First-principles data

Task: estimate the r2SCAN with spin–orbit coupling result for KNbCl$_6$ (C2/c).
Answer: bandgap (r2SCAN, SOC included) 2.43 eV

Task: estimate the r2SCAN result for La$_2$ZnPdO$_6$ (R-3).
Answer: effective mass of electrons 1.40 mₑ

Task: estimate the r2SCAN result for ThMgIr$_4$ (F-43m).
Answer: average Bader volume of Th 19.8 Å³, average Bader volume of Mg 6.1 Å³ and average Bader volume of Ir 20.2 Å³

Task: estimate the r2SCAN result for HfFeCo$_2$B (P4/mmm).
Answer: crystallographic density D$_x$ 10.6 g/cm^3

Task: estimate the r2SCAN result for Y5NbRu6 (Immm).
Answer: C44 47.1 GPa, C55 83.0 GPa and C66 45.2 GPa

Q: What does r2SCAN+rVV10 give for C16H16FNO3 (P21)?
A: The conduction-band density-of-states effective mass is 13 mₑ, the N$_c$ at room temperature is 1.2e+21 per cm³, the energy distance from the lowest conduction band to the next is 0.00 eV, the effective mass of a hole (m*$_h$) is 12 mₑ, the m$_{dh}$* is 8.5 mₑ and the effective density of states for holes at room temperature is 6.3e+20 per cm³.

Q: What does r2SCAN give for CsRb$_2$ZnF$_6$ (P2$_1$/c)?
A: The principal EFG component V$_{zz}$ at the Cs site is -3.17 ×10²¹ V/m², the cesium electric field gradient (EFG) asymmetry parameter is 0.44, the unsigned quadrupole coupling constant (QCC) of Cs is 0.263 MHz, the highest Cs NQR frequency is 0.055 MHz, the principal EFG component V$_{zz}$ at the Rb site is -2.57 ×10²¹ V/m² and the rubidium electric field gradient (EFG) asymmetry parameter is 0.95.

Task: estimate the r2SCAN+rVV10 result for C$_5$H$_5$Ag$_2$Cl$_2$NS (P2$_1$/c).
Answer: average Bader charge of Ag 0.52 e, average Bader charge of C 0.17 e, average Bader charge of N -1.36 e, average Bader charge of H 0.20 e, average Bader charge of S -0.19 e and average Bader charge of Cl -0.66 e